{"formula": "MnFeCo2Ir2Ga2", "sg": "P-4m2", "xc": "DFT (r2SCAN)", "magnetic moment [μB per atom]": 1.18}
{"formula": "CaNpVO6", "sg": "No. 15", "xc": "DFT (r2SCAN)", "magnetic moment [μB per atom]": 0.00}
{"formula": "BaCePb", "sg": "No. 129", "xc": "DFT (r2SCAN)", "magnetic moment [μB per atom]": 0.68}
{"formula": "CuPt2RhO6", "sg": "Cmmm", "xc": "r2SCAN+U", "magnetic moment [μB per atom]": 0.16}
{"formula": "La5Co2Sn", "sg": "No. 140", "xc": "DFT (r2SCAN)", "magnetic moment [μB per atom]": 0.00}
{"formula": "NaCeCdCl6", "sg": "P-31c", "xc": "r2SCAN+U", "magnetic moment [μB per atom]": 0.11}
{"formula": "NpPuO6Br2", "sg": "C2/m", "xc": "DFT (r2SCAN)", "magnetic moment [μB per atom]": 0.22}
{"formula": "Fe8Sn2B3", "sg": "No. 59", "xc": "DFT (r2SCAN)", "magnetic moment [μB per atom]": 1.41}
{"formula": "HfCr5P3", "sg": "No. 11", "xc": "DFT (r2SCAN)", "magnetic moment [μB per atom]": 0.00}
{"formula": "USn2S4", "sg": "No. 55", "xc": "r2SCAN+rVV10", "magnetic moment [μB per atom]": 0.29}
{"formula": "AgPd(SO4)2", "sg": "No. 2", "xc": "DFT (r2SCAN)", "magnetic moment [μB per atom]": 0.00}
{"formula": "Mn4ZnGaC2", "sg": "P-6m2", "xc": "DFT (r2SCAN)", "magnetic moment [μB per atom]": 0.00}
{"formula": "Sc5Co2RhIn2", "sg": "No. 127", "xc": "DFT (r2SCAN)", "magnetic moment [μB per atom]": 0.00}
{"formula": "Bi2ZnMnO6", "sg": "R3", "xc": "r2SCAN+U", "magnetic moment [μB per atom]": 0.00}
{"formula": "Tl3NpSn2Te6", "sg": "No. 12", "xc": "r2SCAN+rVV10", "magnetic moment [μB per atom]": 0.00}
{"formula": "K3Co2Cl8", "sg": "P-1", "xc": "r2SCAN+U+rVV10", "magnetic moment [μB per atom]": 0.00}
{"formula": "CaY3Fe", "sg": "No. 221", "xc": "DFT (r2SCAN)", "magnetic moment [μB per atom]": 0.01}
{"formula": "CsRhUS3", "sg": "Cmcm", "xc": "r2SCAN+rVV10", "magnetic moment [μB per atom]": 0.00}
{"formula": "GdSn2", "sg": "No. 63", "xc": "DFT (r2SCAN)", "magnetic moment [μB per atom]": 0.00}
{"formula": "Cs2CoRhS4", "sg": "No. 70", "xc": "r2SCAN+rVV10", "magnetic moment [μB per atom]": 0.00}
{"formula": "Ca2PtGa", "sg": "No. 11", "xc": "DFT (r2SCAN)", "magnetic moment [μB per atom]": 0.06}
{"formula": "FeB4", "sg": "No. 71", "xc": "DFT (r2SCAN)", "magnetic moment [μB per atom]": 0.00}
{"formula": "Co10GaB3", "sg": "No. 225", "xc": "DFT (r2SCAN)", "magnetic moment [μB per atom]": 0.91}
{"formula": "HfNb3Fe8", "sg": "No. 156", "xc": "DFT (r2SCAN)", "magnetic moment [μB per atom]": 1.40}